Computed values

Calculations on TiMnTe4 (C2/m, No. 12) with r2SCAN+rVV10 yield a shortest Mn–neighbor distance in the first coordination shell of 2.725 Å and a longest Mn–neighbour distance in the first coordination sphere of 2.747 Å.